First-principles data

| crystal | case | functional | remark | result |
|---|---|---|---|---|
| amorphous HfO2 surface bearing 6.7 OH groups per nm² | reaction O-H* + Hf(NEtMe)4 → O-Hf(NEtMe)3* + HNEtMe (Hf(NEtMe)4 = tetrakis(ethylmethylamido)hafnium) at a full inhibitor layer of acetic acid (bound by AcOH + OH* → C2H3O2* + H2O; 6.7 per nm²), less one molecule per cell,, cell footprint 1.19 nm² | ωB97M-V//r2SCAN+rVV10 | not checked against measurements; a surface atom is drawn up, over an unknown barrier; one patch of a glass that a learned potential made | reaction energy (from the separated reactants to the adsorbed products) -0.99 eV |
| gaseous Si(allyl)H3⁺ | doublet, cation of: (allyl)silane | ωB97X-D3(BJ) | - | zero-point energy 2.583 eV |
| CH2CO adsorbed on Ir(111) precovered with 7.8 CO per nm² | 1.03 nm² cell | rev-vdW-DF2 | this method missed its lab check on clean surfaces; the layer rearranges into a higher form than its reference, and a lower one may exist | adsorption energy (negative if bound) -1.13 eV; change in adsorption energy from the clean surface (positive if weaker) 0.71 eV |
| bare InAs (110) substrate | - | HSE06 ΔSCF on r2SCAN+rVV10 geometries | its calibration, in a metal, may not carry over | core-level In 3d5/2 binding energy (interior line, about 5 Å deep, from the vacuum level, calibrated to one measured line) 448.98 eV; core-level As 3d5/2 binding energy (interior line, about 5 Å deep, from the vacuum level, calibrated to one measured line) 45.39 eV |
| gas-phase DEA reaction CClI2 + e⁻ → CClI + I⁻ | - | B2GP-PLYP-D3(BJ)//ωB97X-D3(BJ) | not checked against measurements | thermochemical threshold energy at 0 K -1.04 eV |
| amorphous Ta2O5 with 4.7 OH per nm² | reaction Hf(NMe2)4 → HfC8H24N4(H2)* (in which the surface's O-H bond parts, with what it took from the surface in brackets; Hf(NMe2)4 = tetrakis(dimethylamido)hafnium), 1.27 nm² cell | r2SCAN+rVV10 | not checked against measurements; one patch of a glass that a learned potential made; the slab has a lower form | reaction energy (from the separated reactants to the adsorbed products) -3.14 eV |
| hydroxylated bixbyite Y2O3(111) slab with 3.1 OH_br per nm² plus 1.0 adsorbed HF per nm² | simulation cell with a 1.94 nm² cross-section parallel to the surface | r2SCAN+rVV10 | - | number of broken back bonds in the cell 0.0 |
| amorphous phase of In-Ga-Zn-O with 10:1:1 cation stoichiometry | Zn atom (bonded to 5 O at 1.99 to 2.18 Å), defect-free, melt-quenched sample 4 | LAK on r2SCAN geometries | such values missed their lab check; a learned potential made the glass; the sign means little, as η is near 1 | quadrupole coupling C_Q of ⁶⁷Zn -19.4 MHz |
| bare CoSi2(111), ending in a Si-Co-Si trilayer | Cl atom (in Cl2In; bonded to In, and to Si of the surface) of reacted InCl3 (split into Cl2In (on Co and Si) and Cl (on Co and Si)), coverage 0.91 per nm² | r2SCAN on r2SCAN+rVV10 geometries | other products may be lower | Bader charge of Cl (ground state) -0.71 e; Bader charge of Cl (with the core hole, counting its charge) -0.07 e; adsorbate's gain of Bader electrons with the core hole (which overstates the charge transfer) 0.51 |
| gas-phase bond fission of TaCl5(AsH3) yielding TaCl4(AsH3) + Cl | - | r2SCAN-D4//ωB97X-D3(BJ) | not checked against measurements | bond dissociation energy at 0 K 3.81 eV |
| amorphous ternary oxide containing indium and gallium in a mole ratio of 1 to 2 | Ga atom (neighbours O at 1.81, 1.94, 1.94 and 2.07 Å; nearest metal Ga at 2.91 Å; 2.08 Å from the defect) at an O vacancy (charge +1; the missing O was bonded to 3 Ga; nearest metals Ga at 2.0 Å, Ga at 2.1 Å, Ga at 2.4 Å, Ga at 2.8 Å and Ga at 3.3 Å) | r2SCAN | not checked against measurements; a learned potential made the glass; this method's Ga and In couplings were 30 to 70% too small in two measured radicals; the isotropic part lacks core polarization; this form is never the stable one in HSE06 | isotropic ⁶⁹Ga hyperfine coupling 593 MHz; principal ⁶⁹Ga hyperfine value (smallest in size) 572 MHz; principal ⁶⁹Ga hyperfine value (middle in size) 574 MHz; principal ⁶⁹Ga hyperfine value (largest in size) 632 MHz |
| one Cr atom on free-standing monolayer 1H-WSe2 with a vacancy of one W and all its six Se neighbours | - | rev-vdW-DF2 on r2SCAN+rVV10 geometries | the same calculation in r2SCAN+rVV10 missed its lab check; the empty opening is metastable | binding energy (at its deepest site, against the free atom, positive if bound) 4.84 eV; energy relative to an adatom on the pristine sheet (at its deepest site) -3.95 eV |
| zb-Ga0.75Sc0.25N:Gd with Gd on 2.08% of cation sites | zero stress, one Ga35Sc12GdN48 special quasirandom structure (SQS) | LDA | not checked against measurements | lattice constant a 4.560 Å |
| amorphous SiO2 surface bearing 4.1 OH groups per nm² | MoCl5 adsorbed on a full inhibitor layer of butylphosphonic acid (bound by BuPO3H2 + OH* → PC4H10O3* + H2O; 3.4 per nm²), cell footprint 1.45 nm² | transition-state theory on HSE06-D3(BJ)//r2SCAN+rVV10 | not checked against measurements; one patch of a glass that a learned potential made; the slab has a lower form; with estimated vibrations | Arrhenius activation energy of molecular desorption (400 °C) 0.65 eV; log10 of the rate constant of molecular desorption in s⁻¹ (250 °C) 10.3; log10 of the rate constant of molecular desorption in s⁻¹ (400 °C) 11.7; log10 of the rate constant of molecular desorption in s⁻¹ (550 °C) 12.6 |
| MgO | substitutional Sb on the Mg site, net charge +1 per defect, number density 1 x 10^20/cm^3, scattering by free charge carriers excluded | HSE06 (partly with r2SCAN force constants) + T-matrix and Boltzmann transport | the same calculation in r2SCAN missed its lab check on dopants that give free carriers; the defect's scattering is probably a little low | mean phonon-defect scattering rate from the force-constant change alone (2 THz) 0.21 ns⁻¹; mean phonon-defect scattering rate from the force-constant change alone (3 THz) 1.6 ns⁻¹; mean phonon-defect scattering rate from the force-constant change alone (4 THz) 7.3 ns⁻¹; mean phonon-defect scattering rate from the force-constant change alone (6 THz) 130 ns⁻¹; mean phonon-defect scattering rate from the force-constant change alone (8 THz) 150 ns⁻¹; mean phonon-defect scattering rate from the force-constant change alone (12 THz) 190 ns⁻¹ |
| scandium-doped wurtzite AlN (8.33% of cation sites) | (0001)-oriented film at -1% biaxial strain, single Al44Sc4N48 special quasirandom structure | r2SCAN+rVV10 | - | mean Bader charge of Al 2.50 e; mean Bader charge of Sc 1.88 e; mean Bader charge of N -2.45 e |